With r²SCAN, we obtain for HfRuPt2 (P4/mmm) a volume of 15.6 Å³/atom.
With r²SCAN+rVV10, we obtain for Rb2CmBr6 (P-3m1) a volume of 34.2 Å³/atom.
With r²SCAN, we obtain for Zr2AuGa (P4/mmm) a volume of 19.1 Å³/atom.
Calculations on CaMgZn (P21/c) with r²SCAN yield a volume of 24.8 Å³/atom.
With r²SCAN, we obtain for Sr2RhIr3Sn4 (P-4m2) a volume of 22.2 Å³/atom.
Calculations on V2MoFe (P4/mmm) with r²SCAN yield a volume of 13.5 Å³/atom.
Calculations on La5AlSi2 (I4/mcm) with r²SCAN yield a volume of 29.5 Å³/atom.
Calculations on Sr2(OH)2ICl (P3m1) with r²SCAN yield a volume of 20.6 Å³/atom.
With r²SCAN+rVV10, we obtain for CsLiMgS2 (I-4m2) a volume of 24.4 Å³/atom.
Calculations on Zn3Al4 (C2/m) with r²SCAN yield a volume of 15.7 Å³/atom.
With r²SCAN, we obtain for ThZnPN (R-3m) a volume of 18.2 Å³/atom.
With r²SCAN, we obtain for Co8Ni (I4/mmm) a volume of 10.8 Å³/atom.
With r²SCAN, we obtain for ScZr2Ti (Pmmn) a volume of 22.1 Å³/atom.
With r²SCAN, we obtain for FeAlSi2 (Cmcm) a volume of 12.8 Å³/atom.
Calculations on LaY2Rh (Cmcm) with r²SCAN yield a volume of 29.0 Å³/atom.
With r²SCAN, we obtain for ZrTiCSb (P-3m1) a volume of 16.5 Å³/atom.
Calculations on FrLiZnTe2 (I-4m2) with r²SCAN+rVV10 yield a volume of 31.5 Å³/atom.
With r²SCAN+rVV10, we obtain for La6Sb3P2Te (C2/m) a volume of 32.1 Å³/atom.
With r²SCAN, we obtain for Ni2Bi3 (R-3c) a volume of 22.2 Å³/atom.
With r²SCAN, we obtain for SrLaN4 (C2) a volume of 14.9 Å³/atom.
With r²SCAN+rVV10, we obtain for Rb2LaBiSe4 (P2/m) a volume of 32.6 Å³/atom.
With r²SCAN+rVV10, we obtain for Cs2BaThS4 (P2/m) a volume of 33.8 Å³/atom.
With r²SCAN+rVV10, we obtain for CdBeTe2 (Cm) a volume of 27.9 Å³/atom.
Calculations on HfTi4Cu (P4/mmm) with r²SCAN yield a volume of 17.1 Å³/atom.